r²SCAN+rVV10 run on 3-layer WSe₂ structure ordered AbA, CaC, AcA from bottom to top, site letters run upward through the stack, cations lowercase and anions uppercase (remark: not checked against measurements) finished: interlayer binding energy per van der Waals gap = 21.96 meV Å⁻², potential step ΔV (upper minus lower vacuum) = 47.9 mV, out-of-plane polarization P_2D (positive upward) = 0.424 pC/m
LDA run on 6-monolayer-thick MoS₂ film with AbA/BcB/CaC/AbA/BcB/CaC stacking order, site letters run upward through the stack, cations lowercase and anions uppercase (remark: not checked against measurements; the LDA lacks long-range dispersion) finished: interlayer binding energy per van der Waals gap = 12.57 meV Å⁻²
LDA run on 5-layer stack of WS2 in AbA BcB CaC AbA CaC stacking, site letters run upward through the stack, cations lowercase and anions uppercase (remark: not checked against measurements; the LDA lacks long-range dispersion) finished: interlayer binding energy per van der Waals gap = 12.10 meV Å⁻²